Q: What does DFT (PBEsol) give for SSn6Te5 [#164]?
A: The elastic constant C44 is 50.60 GPa, the Poisson's ratio (Hill average) is 0.243, the longitudinal speed of sound in a polycrystal is 3.726 km/s, the transverse speed of sound in a polycrystal is 2.172 km/s and the elastic Debye temperature is 231.7 K.

Task: estimate the MACE-MPA-0 (machine-learned potential) result for Y2S2Te [P-3m1].
Answer: elastic constant C44 34.99 GPa, Poisson's ratio (Hill average) 0.323, longitudinal speed of sound in a polycrystal 4.578 km/s, transverse speed of sound in a polycrystal 2.339 km/s and elastic Debye temperature 260.3 K

Q: What does PET-OMat-S (machine-learned potential) give for YHfNi [P4/nmm]?
A: The elastic constant C44 is 26.37 GPa, the Poisson's ratio (Hill average) is 0.326, the longitudinal speed of sound in a polycrystal is 3.923 km/s, the transverse speed of sound in a polycrystal is 1.995 km/s and the elastic Debye temperature is 238.8 K.

Task: estimate the DFT (PBEsol) result for chalcopyrite copper gallium diselenide.
Answer: elastic constant C44 42.09 GPa, Poisson's ratio (Hill average) 0.310, longitudinal speed of sound in a polycrystal 4.458 km/s, transverse speed of sound in a polycrystal 2.340 km/s and elastic Debye temperature 280.0 K
In experiments on CuGaSe2 (I-42d), the Debye temperature is 275 K (chalcopyrite).